DFT results

Crystal	Space group	experiment	Method	Remark	Magnetic moment [μB/atom]
rhombohedral TmPd5In4	R-3m, No. 166	-	PBE	4f moments left out	0.00
Cs$_3$TaSnAs$_4$	No. 21	-	r2SCAN	-	0.00
KAs$_3$O$_4$Cl$_2$	No. 1	-	r2SCANh	-	0.00
Si$_5$O$_7$(BO$_3$)$_2$	No. 174	-	r2SCAN	-	0.00
Fe$_3$Al$_2$Ge	No. 191	-	r2SCAN	the magnetic order is undecided	0.94
Na$_2$GeTeO$_6$	No. 163	-	r2SCAN	-	0.00
MoN	No. 187	-	PBEsol	-	0.00
spinel CoRh$_2$O$_4$	-	-	PBE	-	0.00
RbPd2Sb2	I4/mmm	-	r2SCAN	-	0.00
Fe$_3$GeO$_6$	No. 1	-	r2SCAN+U	-	0.40
RbFeF$_3$	No. 123	RbFeF3 (phase not stated): saturation moment per atom 0.103 μB (1.46 K, weak spontaneous moment)	r2SCAN	-	0.00
LiBa$_2$(HF$_2$)F$_4$	No. 38	-	r2SCAN+rVV10	-	0.00